Crystal; Space group; Theory; Energy of formation [eV per atom]; experimental value
6R-calcium disilicide; No. 166; PBEsol; -0.43; formation enthalpy -151.04 kJ/mol
Pb2Si4C5Ge; No. 8; r2SCAN; 0.47; -